Relaxed structures from a DFT study of the aqueous cleavage of the Si-B bond of SiH2(OH)-BH3⁻ (a cluster model of boron-doped silicon) by F⁻ with NH4⁺; 3 further explicit waters, its parts already together

They can include metastable forms and fragments. Learned potentials proposed many of the starting structures.

The reactants' complex (1 B, 1 F, 16 H, 1 N, 4 O and 1 Si atoms, charge -1, singlet), relaxed in B3LYP-D4 in a continuum of water:
24
pbc="F F F"
O -1.497 0.568 0.79
Si -1.031 0.161 2.371
B 0.537 -1.058 2.589
F -1.43 -1.159 -1.164
N 1.137 -1.435 -0.641
O -1.268 0.667 -2.994
O -0.246 2.274 -0.954
O 2.238 1.162 -1.03
H -1.509 -0.153 0.103
H -2.288 -0.342 3.042
H -0.864 1.525 2.982
H 0.313 -2.148 2.046
H 1.551 -0.543 2.103
H 0.7 -1.231 3.804
H 1.615 -0.535 -0.867
H 0.116 -1.38 -0.925
H 1.175 -1.575 0.382
H 1.604 -2.212 -1.115
H -2.161 0.884 -3.299
H -1.387 -0.068 -2.326
H -0.665 1.755 -0.223
H -0.622 1.847 -1.759
H 2.618 1.361 -1.899
H 1.364 1.635 -1.015

The products' complex (1 B, 1 F, 16 H, 1 N, 4 O and 1 Si atoms, charge -1, singlet), relaxed in B3LYP-D4 in a continuum of water:
24
pbc="F F F"
O 0.938 -0.701 1.172
Si 1.378 -0.212 2.615
B -1.115 2.727 -0.545
F 0.063 0.123 3.55
N -1.522 -0.556 0.067
O 1.387 0.508 -1.176
O 0.989 -3.069 -0.131
O -0.079 -1.509 -2.303
H -0.849 2.329 0.596
H 2.109 -1.237 3.407
H 2.136 1.067 2.617
H -0.078 2.769 -1.228
H -1.611 3.861 -0.498
H -1.923 1.953 -1.084
H -0.071 -1.549 -3.27
H -2.306 -0.951 0.594
H -0.611 -0.633 0.611
H -1.697 0.443 -0.142
H 1.292 0.108 -0.267
H 0.822 1.306 -1.15
H -1.399 -1.057 -0.826
H 0.64 -2.735 -0.981
H 0.491 -0.736 -2.054
H 1.019 -2.249 0.428

An intermediate (1 B, 1 F, 16 H, 1 N, 4 O and 1 Si atoms, charge -1, singlet), relaxed in B3LYP-D4 in a continuum of water:
24
pbc="F F F"
O 0.733 -1.893 0.257
Si 0.02 -1.349 -1.106
B -2.073 -1.813 -1.798
F 0.215 -0.758 2.4
N 2.944 1.049 -0.444
O 1.169 1.597 1.626
O -1.152 2.474 0.544
O -2.209 0.093 1.707
H 0.523 -1.442 1.156
H -0.063 0.12 -1.111
H 0.737 -1.983 -2.222
H -1.402 -1.12 -2.558
H -3.017 -1.194 -1.359
H -2.252 -2.926 -2.243
H 2.507 1.19 -1.358
H 3.265 0.077 -0.42
H 1.812 1.392 0.887
H 3.784 1.632 -0.429
H -1.336 -0.259 2.009
H -1.41 -2.042 -0.715
H -1.411 3.278 1.018
H -0.268 2.221 0.93
H -1.973 0.941 1.275
H 0.858 0.715 1.953

An intermediate (1 B, 1 F, 16 H, 1 N, 4 O and 1 Si atoms, charge -1, singlet), relaxed in B3LYP-D4 in a continuum of water:
24
pbc="F F F"
O -0.814 -0.176 -0.557
Si -1.379 -1.52 -1.173
B 0.293 -3.116 -0.564
F 2.005 2.562 0.12
N 1.463 0.127 0.918
O -1.959 1.421 1.219
O -0.024 3.443 1.573
O 0.443 1.859 -1.934
H 1.264 0.083 1.922
H -1.21 -1.77 -2.62
H -2.802 -1.782 -0.815
H 0.831 -2.241 -1.216
H 0.253 -4.185 -1.144
H 0.646 -3.128 0.601
H -0.979 -2.887 -0.39
H 1.775 1.11 0.648
H 0.587 -0.094 0.371
H -1.568 0.78 0.557
H -0.041 1.11 -1.51
H -2.076 0.903 2.029
H 0.747 3.142 1.026
H -0.698 2.736 1.461
H 2.194 -0.555 0.697
H 1.047 2.178 -1.219
